First-principles data

[r2SCAN+rVV10] vacuum-separated ZrO2 (101) slab containing 12 cation planes and constructed from the non-centrosymmetric orthorhombic structure (space group Pca2_1), polar axis c, with 3 H2O taken up on each face and 1 × (H⁺ taken off on the positive face and H⁺ added on the negative face) per 37 Å² cell (remark: not checked against measurements): polar displacement at the film center normalized to the bulk value (along the bulk polar direction) = 105 %, in-plane cation–anion polar displacement magnitude δ∥ at the film center = 0.207 Å, surface-normal component of the polar displacement at mid-thickness (cations vs. anions, toward the positive face) = 0.224 Å
[r2SCAN+rVV10] α-cristobalite SiO2(101) slab with 4.9 single Si–OH groups per square nanometer of surface, reaction O-SiH3* + NH2 → O-SiH2* + NH3 (hydrogen abstraction by a radical; following O-H* + SiH3(NiPr2) → O-SiH3* + HNiPr2; the grafted Si is bonded to one O of the surface), 1.63 nm² cell (remark: not checked against measurements; no other adsorption site was searched): adsorption energy E_ads of the reactant (negative = exothermic) = -0.49 eV
[r2SCAN-D4//ωB97X-D3(BJ)] the gas-phase ion-pair formation e⁻ + Ge(OMe) → Ge⁻ + OCH3⁺ (rearranged) + e⁻ (remark: not checked against measurements): thermodynamic threshold (T = 0 K) = 9.60 eV
[r2SCAN on r2SCAN+rVV10 geometries] amorphous InGaZnO4 with 6.9 OH per nm², O atom (in HMoO3; bonded to H and Mo; accepting an H bond from O, donating an H bond to O) of the adsorbed product of the step O-MoO2Cl* + H2O → O-MoO2(OH)* + HCl (earlier: MoO2Cl2 binds at O-H and loses Cl as HCl), coverage 0.86 per nm² (remark: one small patch, and a learned potential made the glass; the surface is metastable, as it has a lower form; the product may have lower forms): O Bader charge (ground state) = -1.16 e, O Bader charge (core-hole state, incl. hole charge) = -0.71 e, core-hole-induced increase in the adsorbate's Bader electron count (overestimates CT) = 0.29